First-principles data

Q: What does r2SCAN give for CsCl-type RuAl(110) with one adsorbed S atom per cell (101 Å² surface cell)?
A: The average Al–S bond length between deposited atoms and the substrate is 2.40 Å and the average Ru–S bond length between deposited atoms and the substrate is 2.26 Å.